DFT results

formula & space group & system & theory & remark & ⁹¹Zr nuclear quadrupole coupling constant (NQCC) [MHz] & ∫(ρ↑ − ρ↓) dV over the atom's Voronoi cell [electrons] \\
\hline
ordered Hf$_{0.5}$Zr$_{0.5}$O$_2$ & Pc & Sc substituting for Hf neighboring C substituting for O (ScHf–CO), polar orthorhombic phase, Hf and Zr in alternate (001) planes, charge 0, spin 1/2, on the O site with 2 Hf and 1 Zr at a mean 2.11 Å, about C1 symmetry, nucleus: Zr with 6 O at 2.04 to 2.34 Å and 1 C at 2.36 Å, 2.36 Å from the atom with the most spin & DD-PBE0 on HSE06 geometries & this charge is never the stable one & -39.6 & 0.070 \\
monoclinic ZrO2 & P21/c & Si on Zr's site next to Y on Zr's site, charge 0, spin 1/2, about C1 symmetry, nucleus: Zr with 7 O at 2.05 to 2.27 Å, 2.27 Å from the atom with the most spin & r2SCAN on HSE06 geometries & a lower, rearranged state exists & -26.7 & -0.006 \\